First-principles data

formula; space group; case; theory; remark; result
process MnO(OH)(g) + e⁻ → Mn(OH)(g) + O⁺(g) + 2e⁻; -; -; PBE0-D3(BJ)//ωB97X-D3(BJ); not checked against measurements; thermochemical threshold Eth(0 K) 17.91 eV
gas-phase reaction Cr(PF3)6 → Cr(PF3)5 + PF3; -; -; a collision-limit estimate on r²SCAN-D4//PBE0-D3(BJ); not checked against measurements; "common logarithm of an upper bound on the high-pressure-limit rate constant in s⁻¹ at 200 °C -1.1; common logarithm of an upper bound on the high-pressure-limit rate constant in s⁻¹ at 300 °C 2.9; common logarithm of an upper bound on the high-pressure-limit rate constant in s⁻¹ at 400 °C 5.6"
a Si dangling bond (backed by three O) near the interface of SiO2 on Si0.75Ge0.25(110) strained to Si; -; 4.3 Å into the amorphous SiO2 from interface 2, total charge 0, reaction: Si• + H2O → Si-OH + H; RPBE + transition-state theory with a kT/h prefactor; "one path at one site in one model; an end point may not be fully relaxed; not checked against measurements"; "zero-point-corrected log10 of the reverse reaction rate in s⁻¹ at 125 °C 3.7; zero-point-corrected log10 of the reverse reaction rate in s⁻¹ at 400 °C 7.7"
first saddle point along the Si–O bond-breaking path for Si(OH)F2-OSiH3 (SiO2 cluster model) + F⁻ in water; -; "6 further explicit waters, etchant at 1 mol/L, associative path; at this point: Si-F forms"; ωB97M-V/SMD//B3LYP-D4; -; "Wiberg bond index (WBI) for the Si-O bond to the departing group 0.75; IAO atomic charge at the Si centre 2.02 e; leaving O atom charge (IAO) -1.01 e; Wiberg index of the developing Si···F bond 0.16"
a-Si3N4 slab carrying 4.3 F and 4.3 NH per nm² of surface; -; "etch step (*N)SiF3 + COF2(g) → *N(COF) + SiF4(g) (COF2 breaking the last Si-N back bond; once the site has reacted with 2 HF), at the Si that starts bonded to F at 1.57, F at 1.58, F at 1.58 and N at 1.67 Å, whose 1.67 Å bond breaks, 1.16 nm² cell"; HSE06-D3(BJ)//r²SCAN+rVV10; "not checked against measurements; one patch of a glass that a learned potential made; one site of one small amorphous model; the surface is metastable, as it has a lower form"; "adsorption energy E_ads before reaction (negative = exothermic) -0.41 eV; ΔE on going from isolated reactants to isolated products at the preferred site among those tested -0.87 eV"
SrAl2Si2; P-3m1; r2SCAN structure; HSE06 + Boltzmann transport with a constant mean free path; "not checked against measurements; its Fermi surface is small, so slight doping could change this greatly"; "Δρ⊥/ρ0 (orbital, averaged over three axes, Bλ = 100 T·nm) 6.2 %; Δρ⊥/ρ0 (orbital, averaged over three axes, Bλ = 1000 T·nm) 260 %; longitudinal orbital MR (three-axis average, field × mean free path = 100 T nm) 1.8 %; longitudinal orbital MR (three-axis average, field × mean free path = 1000 T nm) 19 %"
amorphous In-Ga-Zn-O (In:Ga:Zn = 1:2:1); -; "Ga atom (bonded to 4 O; 3.33 Å from the defect) at an O vacancy (charge 0; the missing O was bonded to 2 Ga and 1 Zn; nearest metals Zn at 1.6 Å, Ga at 1.6 Å, Ga at 1.6 Å, Ga at 3.1 Å and Ga at 3.3 Å)"; LAK on r²SCAN geometries; "such values missed their lab check; a learned potential made the glass"; nuclear quadrupole coupling constant C_Q of ⁷¹Ga -7.8 MHz
reaction Ir(CH2CHCHCH2)(Cp)* → Ir(CH2CHCCH2)(Cp)* + H* on Ir(211); -; -; RPBE//rev-vdW-DF2; this method puts whole depositions too far uphill; ΔrE for separately adsorbed species -1.40 eV
orthorhombic PtScSi; Pnma; r2SCAN structure, axes b < a < c; HSE06 + Boltzmann transport with a constant relaxation time; "the same calculation in r2SCAN missed its lab check on Hall coefficients for a constant mean free path; so anisotropic that a polycrystal's value can lie far from the mean"; "ordinary Hall coefficient R0 at 295 K in a weak field parallel to a (negative for electron-like carriers) 5.68 ×10⁻¹⁰ m³/C; low-field ordinary Hall constant at 295 K for a field applied along the b direction (positive if hole-like) 2.48 ×10⁻¹⁰ m³/C; ordinary weak-field Hall coefficient at 295 K with the field along the c axis (negative for electron-like carriers) 2.56 ×10⁻¹⁰ m³/C; orientation-averaged normal Hall coefficient at 295 K (low field, negative for n-type conduction) 3.57 ×10⁻¹⁰ m³/C"
gas-phase abstraction Ru(cymene)(chd) + H → Ru(cyclo[C(CH(CH3)2)CHCHC(CH2)CHCH])(chd) + H2; -; chd: 1,3-cyclohexadiene, cymene: p-cymene; PW6B95-D3(BJ)//ωB97X-D3(BJ); the same calculation in ωB97M-V missed its lab check on activation energies; Δ‡H at 298 K (doublet PES, referenced to separated reactants) 13.6 kJ mol⁻¹
a-SiO2 with a surface OH coverage of 4.1 per nm²; -; "reaction WF6 → WF5* + F* at a full inhibitor layer of (dimethylamino)trimethylsilane (bound by SiMe3(NMe2) + H* → SiC3H9* + C2H7N; 2.8 per nm²), 1.45 nm² cell, gas at 10 Pa"; transition-state theory on ωB97M-V//r²SCAN+rVV10; "not checked against measurements; from a constrained structure, not a true saddle; includes a rearrangement of the surface; one patch of a glass that a learned potential made; the product can fall back, so it assumes a further step that takes 1 s; the slab has a lower form; with estimated vibrations"; "log10 of the net rate per site in s⁻¹ at 250 °C, ignoring competing reactions -18.0; log10 of the net rate per site in s⁻¹ at 400 °C, ignoring competing reactions -17.2; log10 of the net rate per site in s⁻¹ at 550 °C, ignoring competing reactions -16.7"
OH/H-terminated Si(100)-(2×1) (one of each per dimer, all OH on the same side of the dimer row); -; reaction Mo(CO)6 → Mo(CO)5* + CO, 1.18 nm² cell; optB88-vdW//r²SCAN+rVV10; not checked against measurements; "energy of the adsorbed products relative to the separated reactants 0.27 eV; net reaction energy with reactants and products at infinite separation 0.45 eV; gaseous product desorption energy 0.19 eV"
an O vacancy near the interface of amorphous Al2O3 on amorphous InGaZnO4; -; 2.0 Å into the amorphous Al2O3 from interface 1, at a site bonded to 2 Al + 1 In; HISS; "one site in one model; a lower structure may be missing; the same calculation in HSE06 missed its lab check"; effective U for charge state +1 -1.31 eV
the reaction TaCp(CO)4(g) + 2 SiHCl3(g) + 9/2 H2(g) → TaSi2(s) + 5/2 C2H4(g) + 4 CO(g) + 6 HCl(g); -; -; rev-vdW-DF2; this method missed its lab check, putting depositions too far uphill; "reaction energy from total electronic energies 6.96 eV; reaction Gibbs energy at 200 °C with all gaseous species at partial pressures of 1 bar 3.27 eV; reaction Gibbs energy at 300 °C with all gaseous species at partial pressures of 1 bar 2.48 eV; reaction Gibbs energy at 400 °C with all gaseous species at partial pressures of 1 bar 1.72 eV"
gas-phase dissociative electron attachment e⁻ + CH2=CF → CF⁻ + CH2; -; parent molecule: 1-fluorovinyl radical; B2GP-PLYP-D3(BJ)//ωB97X-D3(BJ); not checked against measurements; thermochemical threshold Eth(0 K) 4.86 eV
gaseous B(SH)3; -; name: tris(sulfanyl)borane; ωB97X-D3(BJ); -; "centre-to-ligand B–S distance 1.799 Å; θ(S–B–S) 120 °"
atomic N adsorbed on bare In0.5Ga0.5As(110); -; coverage 0.69 per nm²; RPBE-D3//r²SCAN+rVV10; "the same calculation in r2SCAN+rVV10 missed its lab check; the alloy is an ordered stand-in; a bond of the surface opens"; "Ead (negative values indicate attraction to the surface) -3.15 eV; adsorption energy with respect to 1/2 N2(g) 1.91 eV"
amorphous In-Ga-Zn-O (In:Ga:Zn = 2:2:1); -; Zn atom (bonded to 4 O at 1.93 to 2.06 Å), defect-free, quenched sample 2; HSE06 on r²SCAN geometries; "such values missed their lab check; a learned potential made the glass"; C_Q(⁶⁷Zn) -12.7 MHz
gaseous Rh(EtCp)(C2H4); -; name: (ethylcyclopentadienyl)(ethylene)rhodium; B2GP-PLYP-D3(BJ)//ωB97X-D3(BJ); not checked against measurements; "ionization energy without geometry relaxation 6.83 eV; adiabatic ionization potential 6.53 eV; EA_vert 0.59 eV; EA (adiabatic) 0.87 eV; anion VDE 1.42 eV"
one Ru atom on a free-standing 1H-WS2 sheet with an isolated W vacancy; -; where it lands; r²SCAN+rVV10; this method missed its lab check; atom-to-midplane distance of the sheet 2.36 Å
CH2F2 adsorbed on bare Cu(111); -; coverage 1.14 per nm², intact; vdW-DF2; the same calculation in r2SCAN+rVV10 missed its lab check; Ead (negative values indicate attraction to the surface) -0.19 eV
gas-phase reaction CoCp(CO) + Si(NH2)(OSiH3)3 → CoH(NHSi(OSiH3)3)Cp(CO); -; "second reactant: a molecular model of an amino group on oxide; surface modeled: silicon oxynitride"; ωB97M-V//ωB97X-D3(BJ); -; "singlet-path transmission coefficient κ (Eckart tunneling, highest TS, 100 °C) 2.2; singlet-path transmission coefficient κ (Eckart tunneling, highest TS, 200 °C) 1.6; singlet-path transmission coefficient κ (Eckart tunneling, highest TS, 300 °C) 1.4; singlet-path transmission coefficient κ (Eckart tunneling, highest TS, 400 °C) 1.3"
single Ru adatom on bare wurtzite ZnO(10-10); -; -; HSE06+D3(BJ)//r²SCAN+rVV10; "the same calculation in r2SCAN+rVV10 missed its lab check on metal adatoms; the adatom is metastable, as it's lower once it enters or rearranges the surface; functionals disagree on its spin"; energy of adsorption from the free atom (negative for stable adsorption) -1.967 eV
SiH2OC(CH3)(CHC(CH3)(O))* → SiHOC(CH3)(CHC(CH3)(O))* + H* on Si-terminated NiSi2(111); -; -; RPBE//rev-vdW-DF2; not checked against measurements; ΔrE for separately adsorbed species -0.21 eV